Simulation summary

Task: estimate the r2SCAN result for aluminum at a Σ = 19 (331)[1-10] symmetrical tilt boundary in an fcc copper bicrystal (most compressed Cu substitutional site, solute coverage 1/1.11 nm⁻²) (remark: this method missed its lab check).
Answer: segregation energy relative to a substitutional site in bulk Cu (negative = favorable segregation) 0.12 eV

Task: estimate the PBE0-D3(BJ) result for the gas-phase reaction Cu(Me-amd) → CuH + CH3NC(CH3)NCH2 (Me-amd: N,N'-dimethylacetamidinate) (remark: the same calculation in ωB97M-V missed its lab check on main-group barriers; the saddle lies below the separated products).
Answer: enthalpy barrier at 298 K for one step 52.2 kJ/mol and activation entropy of an individual reaction step at 298 K and 1 bar -22 J/(mol K)

Q: What does rev-vdW-DF2 give for the dissociation of adsorbed CH2C(C)CH2 to adsorbed CH2CC and CH2 on N-terminated ε-TaN(10-11) (remark: not checked against measurements)?
A: The reaction energy for separately adsorbed reactants and products is -0.78 eV.

Task: estimate the rev-vdW-DF2 result for SiH2 adsorbed on the clean NiSi(010) surface, indexed in the Pnma setting with b shortest (non-dissociative adsorption, θ = 0.89 nm⁻²) (remark: the thin slab distorts; the surface is metastable, as it has a lower form; at best metastable, as a reacted form is lower in r2SCAN+rVV10; a bond of the surface opens).
Answer: shortest Si_ads–Ni_surf bond distance 2.27 angstrom

Q: What does HISS give for the oxygen vacancy with 2 adjacent Hf replaced by 2 Al near the interface between amorphous HfO2 and amorphous In2O3 (depth in a-HfO2 = 1.0 Å, relative to interface 1) (remark: one site in one model; a metastable level in HSE06; the same calculation in HSE06 missed its lab check)?
A: The +2/+1 CTL referenced to the VBM of amorphous In2O3 is 2.01 eV and the +1/0 CTL referenced to the VBM of amorphous In2O3 is 1.52 eV.

Q: What does PBEsol give for Cd on Al's site in theta-CuAl2 (I4/mcm) (remark: not checked against measurements)?
A: The V_rel is 5.1 Å³, the strain derivative of the formation energy under tensile biaxial strain in the (001) plane is -66 meV/% and the slope of defect formation energy vs. axial tensile strain, uniaxial stress in the [100] direction is -22 meV/%.

Task: estimate the r²SCAN+rVV10 result for the reaction GeH4 → GeH3* + H* (opening one of the surface's Si-Ge bonds) on H/Si0.5Ge0.5(100)-(2×1) (two H per dimer, one on each atom) (simulation cell cross-section 1.22 nm²) (remark: one random arrangement of the alloy).
Answer: Ge-Ge separation at the saddle point (bond formed in the reaction) 3.62 angstrom, d_TS(H–Si) of the bond formed in the reaction 1.72 angstrom, d_TS(Ge–H) of the bond cleaved in the reaction 1.60 angstrom, d_TS(Ge–Si) of the bond cleaved in the reaction 3.55 angstrom and lower bound on the imaginary frequency of the transition state 97 1/cm

Task: estimate the r²SCAN+rVV10 result for the reaction NH2(surface) + HF(g) → F(surface) + NH3(g) on β-Si3N4(0001) with 6.0 NH2 and 6.0 NH per nm², after replacing 0.7 NH2 per nm² by F (1.50 nm² cell) (remark: not checked against measurements).
Answer: coverage-averaged reaction energy, 0 → this coverage -1.04 eV

Task: estimate the r2SCAN result for hydrogen interstitial in a-InGaZnO4 (q = 0, H–Zn = 1.66 Å, nearest O at 1.96 Å from H) (remark: a learned potential made the glass).
Answer: H Bader charge -0.13 e

Q: What does HSE06 give for F migration by the interstitial mechanism in cubic Y2O3 (Ia-3) (path: the lowest for long-range travel, charge -1) (remark: a rival form or path lies close; not checked against measurements)?
A: The migration volume ΔV_m = ∂E_m/∂P is 2.7 Å³, the strain derivative of the migration barrier for biaxial strain in the (001) plane (tensile positive), minimum over orientations is -66 meV/%, the biaxial strain sensitivity of the activation energy for migration, (001) plane, tension positive, signed maximum over orientations is 28 meV/%, the minimum strain derivative of the migration barrier over orientations, uniaxial stress along [110] (tensile strain positive) is -66 meV/% and the (∂E_m/∂ε)_max over orientations, uniaxial stress along [110], tension positive is 27 meV/%.

Task: estimate the r²SCAN + Boltzmann transport with a constant relaxation time result for NiSbS (nickel antimony sulfide) (P213, no. 198) (r²SCAN geometry) (remark: this method missed its lab check on Hall coefficients for a constant mean free path; the mean Hall coefficient's sign depends on the scattering that is assumed; may not be converged).
Answer: initial slope dρ_H/dB of the ordinary Hall resistivity at 295 K (negative if electron-like) -9.32 ×10⁻¹⁰ m³/C

Q: What does optB88-vdW//r²SCAN+rVV10 give for the reaction O-H* + SiMe2(NMe2)2 → O-SiMe2(NMe2)* + HNMe2 (SiMe2(NMe2)2 = bis(dimethylamino)dimethylsilane) on Cu2O(100) with a bridging OH density of 5.6 nm⁻², as a model of the native oxide on Cu (simulation cell cross-section 1.43 nm²) (remark: r2SCAN+rVV10 missed its lab check on barriers)?
A: The E_a from the adsorbed state is 0.85 eV and the apparent barrier (transition state vs. separated reactants) is -0.26 eV.

Task: estimate the a mean-field microkinetic model on rev-vdW-DF2 (worse than guessing on published processes) result for Rh growth on the Rh(111) surface by thermal ALD with Rh(EtCp)(cod)/O2 cycles (doses: 10 Pa for 2 s then 100 Pa for 10 s, with 5 s purges, cod: 1,5-cyclooctadiene) (remark: this model missed its lab check; depends on steps whose barriers are unknown; the model has no sink for the precursor's carbon, so any that stays limits growth; no growth of Rh, with solid C favoured; that may be false, as this functional puts deposition too far uphill).
Answer: net Rh atom uptake per ALD cycle at 100 °C 0.00 atoms/nm²

Q: What does r2SCAN give for an O atom (bonded to 3 In and 1 Ga; 3.21 Å from the defect) at an O vacancy (charge +2; the missing O was bonded to 2 In and 1 Ga; nearest metals In at 2.0 Å, In at 2.4 Å, Ga at 2.6 Å, Ga at 3.0 Å and Ga at 3.4 Å) in amorphous In-Ga-Zn oxide (In:Ga:Zn = 3:2:1) (remark: such values missed their lab check; a learned potential made the glass)?
A: The C_Q(¹⁷O) is 2.98 MHz and the η_Q is 0.39.

Q: What does PBE0-D3(BJ)//ωB97X-D3(BJ) give for the gas-phase dissociation BMe3(NCMe) → BMe3 + MeCN (NCMe: acetonitrile) (remark: not checked against measurements)?
A: The BDE(0 K) is 0.21 eV.

Task: estimate the a collision-limit estimate on ωB97M(2)//PBE0-D3(BJ) result for the gas-phase reaction [Mg(SiMe3)2]2 → 2 Mg(SiMe3)2 (remark: not checked against measurements; at the collision or kT/h limit).
Answer: upper-limit estimate of log10(k_∞ / s⁻¹) at T = 300 °C 13.1 and upper-limit estimate of log10(k_∞ / s⁻¹) at T = 400 °C 13.1

Q: What does scalar-relativistic r²SCAN give for an isolated neutral Pd–W atom pair (lowest-lying state found, rV(r)/(Z_1Z_2) in atomic units) (remark: not checked against measurements)?
A: The Coulomb screening function at an internuclear distance of 0.4 Å is 0.0626, the Coulomb screening function at an internuclear distance of 0.45 Å is 0.0487, the Coulomb screening function at an internuclear distance of 0.5 Å is 0.0382, the Coulomb screening function at an internuclear distance of 0.6 Å is 0.0246, the Coulomb screening function at an internuclear distance of 0.7 Å is 0.0164 and the Coulomb screening function at an internuclear distance of 0.8 Å is 0.0109.

Q: What does r²SCAN+rVV10 give for a free-standing (001) slab of tetragonal (P42/nmc) HfO2 with 6 cation layers (ε_∥ = -1.5% (biaxial), both faces clean, (hkl) in the 3.6 × 3.6 × 5.2 Å setting) (remark: not checked against measurements)?
A: The interlayer spacing between cation layers 1 and 2 (numbered from the surface, averaged over both faces) is 2.647 angstrom, the interlayer spacing between cation layers 2 and 3 (numbered from the surface, averaged over both faces) is 2.622 angstrom and the interlayer spacing between cation layers 3 and 4 (numbered from the surface, averaged over both faces) is 2.615 angstrom.

Q: What does scalar-relativistic r²SCAN give for an isolated neutral Sb–Pt atom pair (lowest state identified, atoms colliding head-on, vs. initial relative kinetic energy) (remark: not checked against measurements)?
A: The minimum internuclear distance at a collision energy of 300 eV is 1.015 angstrom, the minimum internuclear distance at a collision energy of 1000 eV is 0.761 angstrom and the minimum internuclear distance at a collision energy of 3000 eV is 0.561 angstrom.

Q: What does r²SCAN+rVV10 give for one Al atom on free-standing monolayer h-BN with a single B vacancy (where it lands, in a periodic sheet of 71 atoms)?
A: The E_HOMO − E_vac (atom side) is -5.85 eV and the lowest unoccupied eigenvalue aligned to the electrostatic vacuum potential on the atom's side is -1.34 eV.

Task: estimate the transition-state theory on optB88-vdW//r²SCAN+rVV10 result for the reaction HfCpCl3 → Hf(C5H5)Cl2* + Cl* (HfCpCl3 = trichloro(cyclopentadienyl)hafnium) on bare W(110) slab (surface cell area 1.13 nm², p = 10 Pa) (remark: r2SCAN+rVV10 missed its lab check on sticking probabilities; an upper limit; no saddle was found; the adsorbed molecule has a nearly broken bond).
Answer: log10 of the site-normalised net rate (s⁻¹) at 150 °C, parallel reactions not considered 4.1, log10 of the site-normalised net rate (s⁻¹) at 250 °C, parallel reactions not considered 4.1, log10 of the site-normalised net rate (s⁻¹) at 350 °C, parallel reactions not considered 4.1 and log10 of the site-normalised net rate (s⁻¹) at 450 °C, parallel reactions not considered 3.9

Q: What does transition-state theory on HSE06-D3(BJ) on r²SCAN+rVV10 geometries give for the system of one He atom and an unsupported 1H-WS2 monolayer with one vacant S site in its upper face (remark: not checked against measurements; rough, by a factor of ten or more; no tunnelling)?
A: The base-10 logarithm of the membrane-crossing rate per opening in s⁻¹ from the gas phase at 1 bar and 25 °C is -92.8 and the base-10 logarithm of the membrane-crossing rate per opening in s⁻¹ from the gas phase at 1 bar and 400 °C is -37.4.

Task: estimate the LAK on r²SCAN geometries result for a Zn atom (neighbours O at 1.86, 1.91 and 1.93 Å; nearest metal Ga at 3.03 Å; 2.18 Å from the defect) at an O vacancy (charge +1; the missing O was bonded to 1 In, 2 Ga and 1 Zn; nearest metals Ga at 1.7 Å, Zn at 2.2 Å, In at 2.6 Å, Ga at 2.8 Å and Ga at 3.1 Å) in amorphous 1:3:6 indium-gallium-zinc oxide (remark: not checked against measurements; a learned potential made the glass; the isotropic part lacks core polarization; this form is never the stable one in HSE06).
Answer: Fermi contact term a_iso for ⁶⁷Zn 15.1 MHz, ⁶⁷Zn hyperfine principal value (smallest in magnitude) 11.3 MHz, ⁶⁷Zn hyperfine coupling A_yy (intermediate-magnitude principal value) 12.9 MHz and zinc-67 principal hyperfine parameter A of largest magnitude 21.2 MHz

Q: What does r²SCAN-D4//ωB97X-D3(BJ) give for the gas-phase dissociative electron attachment e⁻ + CoCp(NH3) → Co(NH3)⁻ (as loosely held pieces) + Cp (remark: not checked against measurements)?
A: The 0 K thermochemical threshold energy is 3.19 eV.

Task: estimate the r²SCAN-D4//ωB97X-D3(BJ) result for the product complex of the gas-phase ligand exchange Cu(P(CH3)3)(acac) + AlH3 → CuH(P(CH3)3) + AlH2(acac) (singlet; acac: acetylacetonate) (remark: not checked against measurements).
Answer: H(298 K) − ΣH(free reactants, 298 K) -222.7 kJ/mol

Task: estimate the harmonic transition-state theory on rev-vdW-DF2 result for the reaction Al(C2H5)2* + Ta(CH3)3Cl2* → Al(C2H5)2Cl* + Ta(CH3)3Cl* on the Al-terminated Al3Ta(110) surface (remark: this method missed its lab check on barriers).
Answer: log10 of the site-normalized backward rate constant in s⁻¹ at unit coverages, 300 °C -3.1

Q: What does transition-state theory on r²SCAN+rVV10 give for the reaction O-[C3H9Si]* + Ru(EtCp)2 → O-Ru(EtCp)* + [C3H9Si]EtCp (Ru(EtCp)2 = bis(ethylcyclopentadienyl)ruthenium) at a full inhibitor layer of (dimethylamino)trimethylsilane (bound by SiMe3(NMe2) + H* → SiC3H9* + C2H7N; 2.7 per nm²), less one molecule per cell, on a-Al2O3 with an OH site density of 7.2 sites/nm² (surface cell area 1.11 nm², p = 10 Pa) (remark: not checked against measurements; one patch of a glass that a learned potential made; the slab has a lower form; with estimated vibrations)?
A: The log10 of the site-normalised net rate (s⁻¹) at 150 °C, parallel reactions not considered is -38.9, the log10 of the site-normalised net rate (s⁻¹) at 250 °C, parallel reactions not considered is -30.8 and the log10 of the site-normalised net rate (s⁻¹) at 350 °C, parallel reactions not considered is -25.5.

Task: estimate the LDA result for cadmium-doped wurtzite ZnO (16.7% of cation sites) (no applied stress, one SQS realization with cell contents Zn40Cd8O48, uniformly poled (one domain)) (remark: not checked against measurements; the gap is narrow, which makes responses unsure).
Answer: piezoelectric stress coefficient e33 1.39 C/m2, piezoelectric stress coefficient e31 -0.70 C/m2, piezoelectric stress coefficient e15 -0.55 C/m2 and effective piezoelectric stress coefficient e31,f of a clamped film -1.48 C/m2

Q: What does ωB97M-V//r²SCAN+rVV10 give for MeSH adsorbed on 4H-SiC(0001), with one OH on each top Si atom (non-dissociative adsorption, θ = 1.02 nm⁻²) (remark: not checked against measurements; an idealized termination)?
A: The adsorption energy, defined as E(adsorbate/surface) − E(surface) − E(free adsorbate) is -0.31 eV.

Task: estimate the r²SCAN on r²SCAN+rVV10 geometries result for the reaction Si-O + HF → Si-F + H-O of one molecule with one Si-O bond in amorphous SiOCN (hydrogen content 11 at.%, cell composition Si40O40N18C10H14) (for cleavage of one 1.63 Å bond selected for a low transition-state energy, where the attacked Si has 4 O neighbors and the departing O has 2 Si neighbors, with an Si–O–Si angle of 144°) (remark: barely checked against measurements; the glass is a bond-switching model; probably about 0.2 eV too low, to judge by coupled cluster on molecules).
Answer: saddle-point energy (isolated molecule + pristine glass taken as zero) 0.34 eV and energy barrier relative to the most stable pre-reaction complex at the bond 0.79 eV

Q: What does optB88-vdW on rev-vdW-DF2 geometries give for an ordered monolayer of the thiol C11H22S (R-SH → RS* + ½ H2, R = undec-10-enyl) on unmodified molybdenum (110) (4.09 molecules per square nanometre, with 2 in the computational cell) (remark: this kind of calculation missed its lab check; such changes were mostly too negative; noisy by about 0.05 eV)?
A: The change in work function after coating (Δφ) is -1.65 eV.

Task: estimate the rev-vdW-DF2 result for an ordered monolayer of the alkyne C8H6 (Si-H* + R-C≡CH → Si-CH=CHR*, R = phenyl) on H-passivated Si(111) surface with one H per top-layer Si (5.21 molecules per square nanometre, with 2 in the computational cell) (remark: this kind of calculation missed its lab check).
Answer: d_SAM (top uncoated-surface atom to top adsorbate atom, excl. H) 6.9 angstrom